formula, symmetry, method, conduction-band effective mass [m_0]
Mg2ZnCd3Se4Te2, Cm, PBEsol, 0.10
In2Se5, C2/m, r²SCAN+D3(BJ), 0.22
Cd4ZnSeTe4, I-4m2, r2SCAN, 0.09
Cu2Al2STe3, C2, PBEsol, 0.16